Relaxed structures from a DFT study of the reaction Mo(PF3)6* → Mo(PF3)5* + PF3* on Mo(110) precovered with 4.6 N per nm²

They can include metastable forms and reference structures, such as a clean host or a free molecule. Learned potentials proposed many of the starting structures, and made any amorphous part.

A slab (Mo100N8), relaxed in rev-vdW-DF2 with the first 50 atoms held:
108
Lattice="13.6343 0 0 -4.5448 12.8545 0 0 0 30" pbc="T T F"
Mo 0 0 6
Mo 2.727 0 6
Mo 5.454 0 6
Mo 8.181 0 6
Mo 10.907 0 6
Mo -0.909 2.571 6
Mo 1.818 2.571 6
Mo 4.545 2.571 6
Mo 7.272 2.571 6
Mo 9.998 2.571 6
Mo -1.818 5.142 6
Mo 0.909 5.142 6
Mo 3.636 5.142 6
Mo 6.363 5.142 6
Mo 9.089 5.142 6
Mo -2.727 7.713 6
Mo 0 7.713 6
Mo 2.727 7.713 6
Mo 5.454 7.713 6
Mo 8.181 7.713 6
Mo -3.636 10.284 6
Mo -0.909 10.284 6
Mo 1.818 10.284 6
Mo 4.545 10.284 6
Mo 7.272 10.284 6
Mo 0.909 1.286 8.226
Mo 3.636 1.286 8.226
Mo 6.363 1.286 8.226
Mo 9.089 1.286 8.226
Mo 11.816 1.286 8.226
Mo 0 3.856 8.226
Mo 2.727 3.856 8.226
Mo 5.454 3.856 8.226
Mo 8.181 3.856 8.226
Mo 10.907 3.856 8.226
Mo -0.909 6.427 8.226
Mo 1.818 6.427 8.226
Mo 4.545 6.427 8.226
Mo 7.272 6.427 8.226
Mo 9.999 6.427 8.226
Mo -1.818 8.998 8.226
Mo 0.909 8.998 8.226
Mo 3.636 8.998 8.226
Mo 6.363 8.998 8.226
Mo 9.089 8.998 8.226
Mo -2.727 11.569 8.226
Mo 0 11.569 8.226
Mo 2.727 11.569 8.226
Mo 5.454 11.569 8.226
Mo 8.181 11.569 8.226
Mo 5.446 0.012 10.431
Mo 8.135 0.024 10.433
Mo 7.289 2.609 10.44
Mo 10 2.584 10.441
Mo 3.644 5.122 10.412
Mo -1.814 5.151 10.394
Mo 6.336 5.153 10.445
Mo 8.177 7.719 10.449
Mo -3.635 10.284 10.445
Mo -0.915 10.252 10.43
Mo 1.788 10.302 10.435
Mo -4.536 12.834 10.435
Mo 10.884 0.008 10.451
Mo 1.826 2.518 10.477
Mo 4.542 2.572 10.489
Mo 12.719 2.554 10.466
Mo 0.933 5.121 10.502
Mo 9.093 5.153 10.47
Mo 0.026 7.689 10.457
Mo 2.745 7.708 10.519
Mo 5.479 7.737 10.464
Mo 10.899 7.689 10.474
Mo 4.535 10.315 10.475
Mo 7.3 10.296 10.454
Mo -1.804 12.827 10.455
Mo -1.825 8.955 12.509
Mo 3.795 1.103 12.609
Mo 11.817 1.243 12.615
Mo -0.107 3.872 12.579
Mo 8.146 3.917 12.578
Mo 5.426 3.965 12.583
Mo 10.126 6.374 12.647
Mo 3.514 9.206 12.628
Mo -0.084 11.382 12.649
Mo 5.396 11.642 12.554
Mo 8.072 11.624 12.635
Mo 2.603 11.69 12.636
Mo 0.875 1.201 12.662
Mo 9.09 1.331 12.663
Mo 6.452 1.457 12.653
Mo 10.912 3.858 12.672
Mo 2.03 6.248 12.683
Mo -0.839 6.411 12.678
Mo 7.389 6.414 12.659
Mo 0.904 8.911 12.694
Mo 6.344 9.139 12.661
Mo -2.795 11.514 12.668
Mo 2.603 3.497 12.781
Mo 4.755 6.729 12.753
Mo 9.099 8.997 12.851
N 3.719 5.091 13.183
N 0.934 12.829 13.555
N 0.647 7.251 13.707
N 10.369 2.305 13.757
N 1.137 2.775 13.793
N 8.682 7.327 13.781
N 4.94 8.364 13.783
N 9.46 10.679 13.784
